At the r²SCAN level, the (110) facet of Co₄CuGa₅ (space group P4/mmm) (6.0 Å film) (remark: doubtful) shows a specific surface energy of 1.4 J/m^2. At the MS-PBEl level, the (110) facet of LaPdSi (space group I4₁md) (12.0 Å film) shows an electron work function of 3.4 eV. According to r²SCAN, Ca₄Ga₂N (space group I4₁/amd) has an average volume per atom of 23 A^3/atom. According to PBEsol+D3(BJ), the (110) facet of SnAu (space group Pm3̄m) (12.3 Å film) (remark: doubtful: it includes the strain energy of another functional's geometry) has a specific surface energy of 1.1 J/m^2. According to HSE, the (0001) facet of Fe₂Al (space group P3̄m1) (5.1 Å film) has an electronic DOS in a window of about ±0.2 eV centered on the Fermi energy of 0.231 states/eV per atom, a DOS spin polarization near EF of -20.75 % and a maximum site-projected spin moment of 2.938 μB. According to DD-RSH-CAM, tellurium replacing copper in chalcopyrite CuGaS₂ (space group I4̄2d) (1 in 8) (remark: doubtful) has a computed largest energy gap near the Fermi level of 1.935 eV. In experiments on undoped CuGaS2 (I-42d), the band gap is 2.4 eV. At the vdW-DF3-opt2 level, Cd₃Hg₃S₂Te₄ (space group Pm) shows a computed energy gap between occupied and unoccupied states of 0.000 eV. According to HSE, silicon replacing gallium (site 3 of 6) in Ga₆PAs₅ (space group Pm) (1 in 12) (remark: doubtful: it includes the strain energy of another functional's geometry) has a substitution energy E_sub of 1.9 eV.